A neutral Pd vacancy in Ca2Pd2Cu in Immm (30-atom cell) was studied in optB88-vdW, where its electronic density of states near the Fermi level (within about 0.4 eV) equals 0.389 states/eV per atom.
A (100)-cut slab of SZr (ca. 9 Å thick) was studied in r2SCAN meta-GGA, where its workfunction equals 3.21 eV.
Within DFT (PBEsol), monoclinic ordered Al$_{1.5}$Ga$_{0.5}$TiO$_{5}$ in #8 is found to have a formation energy of -2.94 eV per atom.
a (110)-oriented tetragonal Fe$_{2}$PdTi$_{3}$ surface in #123 (6.1 Å slab) was studied in r2SCAN meta-GGA, where its electronic density of states near the Fermi level (within about 0.2 eV) equals 0.861 states/eV per atom.
The (110) surface of Nb2MoNi in P4/mmm (6.8 Å film) was studied in vdW-DF-C09 (remark: doubtful: it includes the strain energy of another functional's geometry), where its surface formation energy equals 2.81 J m⁻².
a (100)-oriented monoclinic SnTe$_{5}$ surface in #10 (11.0 Å slab) was studied in r2SCAN meta-GGA, where its workfunction equals 5.30 eV.
The (110) surface of In2SbSe in P4/mmm (14.8 Å film) was studied in DFT-LDA, where its calculated energy band gap equals 0.00 eV.
CuSiO3 in Pmma was studied in mBEEF (remark: not the ground state), where its largest on-site spin moment equals 0.715 Bohr magnetons.
rhombohedral O$_{2}$SrTl$_{2}$ in #166 was studied in vdW-DF3-opt2, where its hole effective mass (harmonic mean over directions) equals 0.657 mₑ.
Cd substituting for Ga (site 3 of 3) in Ca2Zn3Ga4Si in C222 (1 in 12) was studied in HSE06 hybrid DFT, where its substitutional energy equals 0.49 eV.
Within DFT (PBEsol), cubic GaMn$_{2}$W in #225 is found to have a calculated energy band gap of 0.00 eV.
Tin on the arsenic site in hexagonal AsCs$_{3}$ in #185 (sublattice concentration 1/6) was studied in SG4, where its substitutional energy equals 1.15 eV.
Within HSE06 hybrid DFT, neutral interstitial oxygen in orthorhombic Al$_{8}$Ir$_{2}$Mo in #71 (44-atom cell, chemical potentials of the pure elements) (remark: doubtful: it includes the strain energy of another functional's geometry) is found to have an E$_{f}$ of -2.85 eV.
A neutral missing nickel atom (site 2 of 3) in orthorhombic GeMn$_{2}$Ni$_{5}$ in #55 (32-atom cell, chemical potentials of the pure elements) was studied in BEEF-vdW (remark: doubtful: it includes the strain energy of another functional's geometry), where its E$_{f}$ equals 1.17 eV.
Within RS-DDH, vanadium on the titanium site (site 3 of 3) in monoclinic O$_{7}$PbTi$_{3}$ in #11 (sublattice concentration 1/12) is found to have a calculated largest energy gap near the Fermi level of 3.267 eV, a calculated electronic gap between occupied and empty levels of 3.267 eV and a net spin magnetic moment per cell of 1 Bohr magnetons.
Within HSE06 hybrid DFT, orthorhombic CoCu$_{3}$Ni in #44 is found to have an electronic density of states near the Fermi level (within about 0.4 eV) of 0.274 states/eV per atom, a near-E$_{F}$ spin polarization of -18.65 % and a largest on-site spin moment of 2.245 Bohr magnetons.
Within SCAN+rVV10, monoclinic ordered Mg$_{0.5}$Hg$_{0.5}$S in #8 is found to have a hole effective mass (harmonic mean over directions) of 0.448 mₑ.
Within HSE12, a (11$\bar{2}$0)-oriented rhombohedral Bi$_{2}$CaLi$_{2}$Na$_{2}$ surface in #166 (4.9 Å slab) is found to have a calculated energy band gap of 0.95 eV.
Fe substituting for Sn in α-SnO in P4/nmm (1 in 16) was studied in DFT-LDA, where its electronic density of states near the Fermi level (within about 0.4 eV) equals 0.132 states/eV per atom, its near-E$_{F}$ spin polarization equals -56.38 %, its net spin magnetic moment per cell equals 4.003 Bohr magnetons and its largest on-site spin moment equals 3.405 Bohr magnetons.
The (101) surface of Lu2MoO6 in I-42m (11.6 Å film) was studied in HSE06 hybrid DFT, where its calculated energy band gap equals 4.76 eV.
SiC2N4 in Pn-3m was studied in DD-r2SCANH, where its calculated largest energy gap near the Fermi level equals 7.481 eV and its calculated electronic gap between occupied and empty levels equals 7.481 eV.
Within HISS, oxygen on the carbon site in cubic AuCTi$_{3}$ in #221 (sublattice concentration 1/8) is found to have an electronic density of states near the Fermi level (within about 0.4 eV) of 0.302 states/eV per atom.
Within r2SCAN meta-GGA, Cu substituting for Ti in Heusler TiCo2Al in Fm-3m (25% Cu) is found to have an a-axis length of 5.767 Å and an average distance from the dopant site to its 8 nearest neighbors of 2.461 Å.
tetragonal Mn$_{2}$VZr in #123 was studied in DFT (PBEsol), where its electronic density of states near the Fermi level (within about 0.4 eV) equals 0.883 states/eV per atom, its near-E$_{F}$ spin polarization equals -23.61 % and its largest on-site spin moment equals 0.509 Bohr magnetons.
Within DFT-LDA, a (101)-oriented tetragonal Ca$_{3}$Ga$_{2}$O$_{6}$ surface in #139 (11.1 Å slab) is found to have a valence band maximum below the vacuum level of 5.37 eV.
Cadmium on the magnesium site in hexagonal CuIn$_{3}$Ir$_{2}$Mg$_{3}$ in #189 (sublattice concentration 1/9) was studied in HSE06 hybrid DFT, where its electronic density of states near the Fermi level (within about 0.4 eV) equals 0.329 states/eV per atom.
Within r2SCAN meta-GGA, a neutral Si vacancy (next to 4 Hf, 1 Si and 4 Ta) in Hf2Ta3Si4 in P21/c (36-atom cell) is found to have an electronic density of states near the Fermi level (within about 0.4 eV) of 0.292 states/eV per atom.
Within r2SCAN+D3(BJ)-ATM, a (10$\bar{1}$0)-oriented hexagonal Ca$_{3}$GeIn$_{3}$Pd$_{2}$ surface in #189 (6.6 Å slab) (remark: doubtful) is found to have an electronic density of states near the Fermi level (within about 0.2 eV) of 0.478 states/eV per atom.
Within vdW-DF3-opt1, a (11$\bar{2}$0)-cut slab of AgBaSi (ca. 11 Å thick, in the ordered crystal's own setting, outermost Ag sites occupied by Au) is found to have a calculated energy band gap of 0.00 eV.
Within r2SCAN+D4, Ga substituting for Cd in H2Cd2SO6 in C2/c (1 in 8) is found to have a calculated largest energy gap near the Fermi level of 3.182 eV and a calculated electronic gap between occupied and empty levels of 0.000 eV.
Within HSE06 hybrid DFT, a neutral missing yttrium atom in rhombohedral N$_{2}$ScY in #166 (supercell of 28 atoms) (remark: doubtful: the moment doesn't fit the electron count, so bands are partly filled on this k-mesh) is found to have a calculated largest energy gap near the Fermi level of 0.864 eV, a calculated electronic gap between occupied and empty levels of 0.000 eV, a net spin magnetic moment per cell of 2.75 Bohr magnetons and a largest on-site spin moment of 0.395 Bohr magnetons.
a (100)-oriented tetragonal AsF$_{5}$Fr$_{2}$O surface in #107 (12.7 Å slab) was studied in HSE06 hybrid DFT, where its electron affinity equals 1.81 eV.